DFT results

compound & symmetry & case & theory & remark & result \\
\hline
Sc₅ZrIn₄ & P4/mmm, No. 123 & (110) slab, 4.6 Å film & HSE06 & doubtful: it includes the strain energy of another functional's geometry & specific surface energy 1.1 J m⁻² \\
Ti₃Ta₂Ru₄Co & P4mm, No. 99 & (110) slab, 8.6 Å film & LDA & - & vacuum work function 4.3 eV \\
Nb₇Rh & R-3m, No. 166 & neutral Nb vacancy (site 3 of 3), 32-atom cell & r2SCAN+SOC & - & density of states within about 0.4 eV of the Fermi energy 0.902 states/eV per atom \\
Pt₃Ni₅GeSi₃ & Pm, No. 6 & neutral interstitial O atom, 24-atom cell, from the pure elements & PBEsol & - & ΔEf 0.8 eV \\
K₃Ag₂F₇ & Ccce, No. 68 & Au dopant on an Ag site, 1 in 4 & HSE06 & doubtful: the average over energy may be far from the value at the Fermi level itself, and can even change the other way & density of states within about 0.4 eV of the Fermi energy 0.161 states/eV per atom \\
LaCo₄B₄ & P4₂/n, No. 86 & Sr dopant on a La site, 1 in 4 & HSE06 & - & substitutional energy 1.3 eV \\
Zn₄S₃Te & I-42m, No. 121 & - & HSE06 & - & atomic volume 22 A^3/atom \\
Mg2C & Fm-3m & Rh substituting for Mg, 2.5% Rh & vdW-DF-cx & doubtful: the cell's symmetry or starting geometry may have kept it from a lower structure & total spin magnetic moment of the cell 2.981 μB; maximum atom-resolved spin moment 1.060 μB \\
TaNb11 & Immm & (001) surface, 4.9 Å film & r2SCAN+SOC & doubtful: it includes the strain energy of another functional's geometry & specific surface energy 2.3 J m⁻² \\
Ni3V2O8 & Cmce & Cu substituting for Ni (site 2 of 2), 1 in 6 & PBEsol & doubtful: two programs disagree under PBEsol & total spin magnetic moment of the cell 9 μB \\
K₂TlVSe₄ & I-42m, No. 121 & (001) slab, 19.1 Å film & HSE06 & - & calculated band gap 1.9 eV \\
Sc2MoSi2 & P4/mbm & (100) surface, 6.7 Å film & r2SCAN & - & density of states within about 0.2 eV of the Fermi energy 0.933 states/eV per atom \\